First-principles data

formula; symmetry; case; functional; remark; result
organosilicate glass (SiCOH) with one methyl group to three Si (modelled as Si30C10O55H30); -; one triplet O2 molecule, at one cell's bottleneck, centred 1.83 Å from the nearest atom of the undisturbed glass, closest contact O to H 2.46 Å; rev-vdW-DF2 on r2SCAN+rVV10 geometries; "not checked against measurements; the glass is a bond-switching model; the search can miss sites where the gas takes an electron or reacts"; "permeation energy barrier ΔE_perm (top of the easiest pathway through the glass, with the free gas as zero) 0.02 eV; percolation barrier for diffusion through the glass, measured from the deepest site 0.20 eV"
α-cristobalite SiO2(101) with single silanols (one OH per surface Si) at 4.9 per nm²; -; "reaction O-HfCl3* + Me2NNH2 → O-HfCl2(NHNMe2)* + HCl (co-reactant's ligand exchange; following O-H* + HfCl4 → O-HfCl3* + HCl; the grafted Hf is bonded to one O and one OH of the surface), 1.63 nm² cell"; ωB97M-V//r2SCAN+rVV10; not checked against measurements; "adsorption energy before reaction, E(adsorbed) − E(separated) -1.28 eV; overall reaction energy, from separated reactants to separated products 0.16 eV; reaction energy excluding product desorption (separated reactants to adsorbed products) -0.22 eV; E_des (product) 0.38 eV"
clean GaAs(001)-c(4×4)β; -; reaction SiH4(g) → SiH3* + H* (dissociative adsorption) at the two atoms of one dimer (bare As and bare As), the dimer is the middle one of its block, 1.28 nm² cell; r2SCAN+rVV10; this method missed its lab check on barriers; "activation energy with respect to the adsorbed reactant 1.63 eV; TS energy vs. separated reactants 1.38 eV; ΔE‡_overall, largest rise from any state to a subsequent one 1.63 eV"
a Ge dangling bond (backed by three Ge) with added OH near the interface of Al2O3 on Ge(001); -; 0.5 Å into the Ge from interface 2, the lower (001) face of Ge against Al2O3; HISS; "one site in one model; the site was built around H, so may be tight; a lower structure may be missing; not checked against measurements"; "BE relative to a free OH radical (positive = bound), charge state 0 initial and final 3.61 eV; binding energy (positive if bound) relative to a free OH radical (Fermi level at the VBM of Ge) 3.61 eV; binding energy (positive if bound) relative to a free OH radical (Fermi level at mid-gap of Ge) 3.51 eV; binding energy (positive if bound) relative to a free OH radical (Fermi level at the CBM of Ge) 3.05 eV"
a-Ga2O3; -; "H that isn't a hydroxyl's at interstitial H (charge 0; with a neutral H atom or a hole on O)"; r2SCAN; "not checked against measurements; a learned potential made the glass; such forms are almost never the stable ones; some sites aren't minima in HSE06; some sites ionize in HSE06"; "A_iso(¹H) (avg. of 7 sites) 1093 MHz; minimum isotropic ¹H HFCC across 7 sites 839 MHz; isotropic ¹H HFCC (max. of 7 sites) 1367 MHz; variability (1 SD) of the Fermi contact term of the ¹H hyperfine interaction across 7 sites 233 MHz; isotropic ¹H hyperfine coupling (mean over the 3 sites where it's bonded to 1 Ga) 932 MHz; isotropic ¹H hyperfine coupling (mean over the 3 sites where it's bonded to no metal) 1338 MHz"
gaseous WO2Me2; -; -; PBE0-D3(BJ); -; "W-O bond length (central atom to ligand) 1.695 Å; W-C bond length (central atom to ligand) 2.099 Å; partial charge on the central W from IAO population analysis 1.76 e; atoms-in-molecules (AIM) charge of the central W atom 2.59 e"
bare ruthenium(0001); -; "reaction RuO4 → RuO3* + O* at a full inhibitor layer of hexanethiol (bound by HexSH → C6H13S* + ½ H2; 5.7 per nm²), less one molecule per cell,, 1.57 nm² cell, gas at 10 Pa"; transition-state theory on rev-vdW-DF2//r2SCAN+rVV10; "not checked against measurements; an unconfirmed saddle; its electronic state is in doubt; with estimated vibrations"; log10 of the surface reaction rate constant relative to the adsorbed state, k in s⁻¹, T = 250 °C 12.3
monoclinic hafnium oxide; -; Si-on-Hf substitution (Si(Hf)), net spin 0 μB at charge 0 and 1 μB at charge -1, in a metastable form at charge 0; HISS + one-dimensional multiphonon theory with HSE06 coupling; "one vibration describes it poorly; from an extrapolated curve; such values missed their lab check badly, and real capture can be far faster"; direct multiphonon electron capture cross-section at room temperature, charge state 0 1.9e-21 cm²
an interstitial N2 molecule in amorphous In-Ga-Zn oxide (In:Ga:Zn = 2:1:2); -; at a site beside a void where it rests at charge 0 as an N2 molecule, with N bonded to no metal, and N bonded to no metal, Fermi level at the conduction band minimum, against N2 gas; HSE06; "a learned potential made the glass; not checked against measurements; without dispersion; one site in one model"; ΔEf (charge 0) 1.22 eV
one H2 molecule on free-standing single-layer graphene with one O-substituted nanopore (six C atoms of one ring removed, 6 edge C → O); -; -; RPBE-D3(0) on r2SCAN+rVV10 geometries; r2SCAN+rVV10 missed its lab check on the few such cases measured; adsorption energy at the physisorption minimum (negative for binding) -0.075 eV
solid Pd(C8H5F3NO)2 (C8H5F3NO has SMILES [O-]C(=Cc1ccccn1)C(F)(F)F); -; molecular crystal, space group P-1, 2 formula units per primitive cell; rev-vdW-DF2; "this method missed its lab check on differences between like compounds; this functional's sublimation energies depend on the pseudopotentials"; "sublimation energy at 0 K without ZPE 147.8 kJ/mol; ΔH_sub(298 K) estimated as ΔE_static − 2RT 142.8 kJ/mol; ΔE (crystal → unrelaxed gas-phase molecules) 149.6 kJ/mol; energy of the gas-phase optimised molecule relative to the isolated molecule in its crystal conformation -1.9 kJ/mol"
gas-phase ligand exchange IrCp(CO)2 + AlCl3 → IrCl(CO)2 + AlCpCl2; -; -; r2SCAN-D4//ωB97X-D3(BJ); not checked against measurements; ΔH of reaction at 298 K 134.9 kJ/mol
unsupported 5-cation-layer Hf0.5Zr0.5O2 (101) slab cleaved from the tetragonal P42/nmc phase; -; indexed on a 3.6 × 3.6 × 5.2 Å cell, Hf and Zr in alternate planes, with 4 HF taken up on each face per 45 Å² cell; one-shot HSE06 on r2SCAN+rVV10 orbitals and geometries; "not checked against measurements; it may have no barrier to the lower form; sensitive to the arrangement of H; only metastable; the k-mesh can miss a band edge"; "ionisation energy on the higher-vacuum-level side 8.11 eV; ionization energy of the surface with the lower vacuum level 8.08 eV; electron affinity of the surface with the higher vacuum level 1.86 eV; electron affinity (EA) on the lower-vacuum-level side 1.83 eV; theoretical energy gap (counting any surface states) 6.2 eV"
amorphous fluorinated silicon oxide (SiOF) with 7 at.% fluorine (simulation cell Si36F8O68); -; reaction Si-O + H2O → Si-OH + H-O of one molecule with one Si-O bond, at one 1.62 Å bond picked as typical, with the attacked Si bonded to 4 O, and the leaving O to 2 Si at an angle of 135° to the bond, in the product; r2SCAN+rVV10; the glass is a bond-switching model; "QTAIM charge of the attacked Si center 3.26 e; QTAIM charge of the leaving O atom -1.51 e; Bader charge of the molecule-derived O -1.46 e; transferred-H Bader charge 0.68 e"
4-atom Cu cluster on clean Si(100), p(2×2) asymmetric-dimer reconstruction; -; lowest heaped or upright form; r2SCAN+rVV10; an atom lies within the surface; "shortest Cu-Cu internuclear distance in the cluster 2.40 Å; nearest-neighbor distance to a surface Si atom 2.28 Å; qB(cluster) -0.02 e; net spin magnetization of the cluster by Hirshfeld partitioning 0.0 Bohr magnetons; cluster–substrate binding energy excluding the relaxation of the detached cluster (positive = bound) 9.26 eV"
gas-phase dissociation ZnF(acac)⁻ → ZnF + acac⁻; -; acac: acetylacetonato; ωB97M-V//ωB97X-D3(BJ); not checked against measurements; E_diss at 0 K 1.86 eV
clean NiAl(110) surface; -; "Br atom (bonded to Al and 2 Ni of the surface; one of 2 alike) of reacted Br2 (split into 2 × Br (on Al and Ni)), coverage 1.08 per nm²"; r2SCAN on r2SCAN+rVV10 geometries; other products may be lower; "Bader charge on Br in the ground state -0.60 e; q_Bader(Br) with the core hole (hole charge included) -0.09 e; increase in the adsorbate's Bader electron population with the core hole (an overestimate of the charge transfer) 0.51"
hydrogen-passivated (2×1) reconstruction of the silicon (001) surface, outside the reaction site; -; reaction SiCl4(g) → SiCl3* + Cl* (dissociative adsorption) at neighbouring atoms of two dimers in one row (bare Ge and bare Ge), 2.36 nm² cell; HSE06-D3(BJ)//r2SCAN+rVV10; not checked against measurements; "adsorption energy before reaction, E(adsorbed) − E(separated) -0.50 eV; reaction energy ΔE, separated reactants → product -2.27 eV"
Si2N2O; Cmc21; Cu on Si's site, charge 0, spin 3/2, about C1 symmetry, nucleus: N with 2 Si at 1.68 to 1.69 Å and 1 Cu at 1.87 Å, 1.87 Å from the atom with the most spin; DD-PBE0 on HSE06 geometries; -; "¹⁴N Fermi contact hyperfine constant 7.63 MHz; dipolar hyperfine coupling T of ¹⁴N (A∥ = A_iso + 2T) 4.35 MHz; ¹⁴N nuclear quadrupole coupling constant -2.16 MHz; net unpaired spin inside the atomic Voronoi polyhedron 0.259 electrons"
clean TiN(100) surface; -; "reaction [C6H6N]* + Ru(tmm)(CO)3 → [C6H6N]Ru(tmm)(CO)2* + CO (Ru(tmm)(CO)3 = tricarbonyl(trimethylenemethane)ruthenium) at a full inhibitor layer of aniline (bound by aniline → C6H6N* + ½ H2; 4.5 per nm²), less one molecule per cell,, 1.78 nm² cell"; r2SCAN+rVV10; an unconfirmed saddle; "reacting Ru-N distance at the transition state 2.87 Å; reacting Ru-C distance at the transition state 2.75 Å"
amorphous Si3N4 with 4.3 NH2 and 4.3 NH per nm²; -; "tetrakis(dimethylamido)hafnium adsorbed on a full inhibitor layer of 2,2,6,6-tetramethyl-3,5-heptanedione (enol) (bound by Hthd + NH2* → C11H19O2* + NH3; 1.7 per nm²), less one molecule per cell,, 1.16 nm² cell, gas at 10 Pa"; transition-state theory on rev-vdW-DF2//r2SCAN+rVV10; "not checked against measurements; one patch of a glass that a learned potential made; the reference layer relaxed to a lower form; the slab has a lower form; with estimated vibrations"; common logarithm of the fraction of sites occupied by the intact molecule at equilibrium at 250 °C, disregarding reactions -7.1
bare bixbyite Sc2O3(111); -; reaction Sc* + 3 HCOOH(g) → Sc vacancy holding 3 H + Sc(HCOO)3(g) at a top Sc atom (originally bonded to 5 O), 1.67 nm² cell; ωB97M-V//r2SCAN+rVV10; "r2SCAN+rVV10 missed its lab check on which materials etch; the last uptake includes an O atom's return to its site"; energy change of the overall reaction per etched atom -0.51 eV
elementary step CH2CHCHCH2O* + O* → CH2CHCHCHO* + OH* on Rh(211); -; -; RPBE//rev-vdW-DF2; -; transition-state energy relative to the separately adsorbed reactants 1.47 eV
molybdenum disilicide (MoSi2); I4/mmm; freestanding 0.78-nm-thick (001)-oriented thin film, 6 atomic layers, both faces Si-terminated and cut 1.29 Å above the next Mo layer, with 9.7 Cl atoms/nm² adsorbed in an ordered layer on the top face, 300 K, current along [110]; PBEsol on rescaled r2SCAN geometries; "not checked against measurements; the adsorbed atoms are so close that they probably repel and overlap; for the clean film: very sensitive to the Fermi level"; ballistic conductance relative to the clean film along the same crystal direction 1.51